| compound | system | method | result |
|---|---|---|---|
| aqueous [Mo(C2H3O2)(H2O)5]²⁺ | octahedral, quartet, ligand bound by 1 carboxyl O; ligand, in any protonation state: acetate | B3LYP-D4/C-PCM with no outer waters | bond length from Mo to the ligand's carboxyl O 2.056 Å; shortest bond length from Mo to water 2.124 Å; longest bond length from Mo to water 2.172 Å |
| aqueous [MoO(C3H2O4)(H2O)3] | distorted octahedral, singlet, ligand bound by 2 carboxyl O; ligand, in any protonation state: malonate | B3LYP-D4/C-PCM with no outer waters | bond length from Mo to the ligand's carboxyl O 2.070 Å; bond length from Mo to oxo 1.680 Å; shortest bond length from Mo to water 2.146 Å; longest bond length from Mo to water 2.398 Å |